Simulation summary

Mo4PdSi5 (P4/mmm)
functional: GGA-PBEsol
lowest optical phonon at the zone centre (negative if imaginary): 28.54 cm⁻¹

zinc-blende AlN, uniaxial strain ε = -2% along [110]
functional: GW (G0W0 from HSE06)
computed band gap: 5.21 eV
measured: unstrained AlN (zincblende, F-43m): band gap 5.4 eV (298 K)

NiInSn (I4/mmm)
functional: MACE-MPA-0 (machine-learned potential)
bulk modulus: 69 GPa

Ti$_{2}$Ru$_{4}$IrAl$_{3}$ (P4mm, No. 99)
functional: DFT-LDA
density of states within about 0.2 eV of the Fermi level: 0.479 states/eV per atom